compound; symmetry; case; method; remark; result
Ca2MgPt2; Immm; (100) surface, 8.6 Å film; HSEsol; doubtful; density of states within about 0.2 eV of the Fermi energy 0.354 states/eV per atom
GeCu2O4; C2/c; Sn on the Ge site, 1 in 4; DFT-r2SCAN; -; "total spin magnetic moment of the cell 0.000 Bohr magnetons; maximum local spin moment 0.689 Bohr magnetons"